At the RPBE on r²SCAN geometries level, the recoil ejection of SiCl from the surface of hydrogen-terminated silicon (111) surface (one H per topmost atom) after uptake of 0.9 HCl per square nanometer (entire SiCl fragment knocked perpendicularly away from the surface, initially held by 3 Si–Si bonds with its Si atom 2.24 Å lower than the highest atom, lateral cell area 1.15 nm², 0 K) (remark: the same calculation in r2SCAN missed its lab check on differences between elements' cohesive energies) shows a frozen-geometry removal energy E_rem of neutral SiCl of 5.34 eV.